Formula	System	Theory	r(Ge-Ge), bond formed, in the product geometry [angstrom]	Ge-H bond length of the newly formed bond in the product [angstrom]
H-covered Ge(111)	reaction GeH3SiH3(g) + H* → GeH3* + SiH4(g) (exchange with a surface group; the molecule's Ge atom gives one of its own H atoms to the leaving group, and takes the surface's) at a surface Ge atom, 1.25 nm² cell	r2SCAN+rVV10	2.42	1.53